First-principles data

| crystal | space group | case | functional | remark | result |
|---|---|---|---|---|---|
| quartz (silicon dioxide) | #154 | Pt replacing Si, total spin moment of 1 μB in the +1 charge state and 2 μB in the 0 charge state | DFT-HSE06 | the spin is unsure | generalised configuration coordinate offset ΔQ between the +1 and 0 charge states 3.78 amu^½ Å; max. atomic displacement, +1/0 0.32 Å |
| monoclinic hafnium dioxide | #14 | Os replacing Hf, total spin moment of 2 μB in the +2 charge state and 3 μB in the +1 charge state | DFT-HSE06 | - | generalised configuration coordinate offset ΔQ between the +2 and +1 charge states 4.68 amu^½ Å; max. atomic displacement, +2/+1 0.46 Å |
| beta-Si3N4 | P63/m | interstitial Si, net spin 1 μB at charge +1 and 0 μB at charge 0 | HISS | the spin is unsure | generalised configuration coordinate offset ΔQ between the +1 and 0 charge states 3.42 amu^½ Å; max. atomic displacement, +1/0 0.47 Å |
| diamond cubic Si | Fd-3m | Ag on Si's site, net spin 2 μB at charge +1 and 1 μB at charge 0 | HISS | the spin is unsure | generalised configuration coordinate offset ΔQ between the +1 and 0 charge states 1.75 amu^½ Å; max. atomic displacement, +1/0 0.11 Å |
| wurtzite gallium(III) nitride | - | interstitial Pt atom, total spin moment of 1 μB in the +1 charge state and 0 μB in the 0 charge state | DFT-HSE06 | - | generalised configuration coordinate offset ΔQ between the +1 and 0 charge states 2.42 amu^½ Å; max. atomic displacement, +1/0 0.17 Å |
| 4H-carborundum | - | C monovacancy, C_k site, net magnetic moment 1 μB when the charge is -1 and 0 μB when it is -2 | DFT-HSE06 | one charge is never the lowest (negative U); this level is far from its measurements | generalised configuration coordinate offset ΔQ between the -1 and -2 charge states 2.57 amu^½ Å; max. atomic displacement, -1/-2 0.37 Å |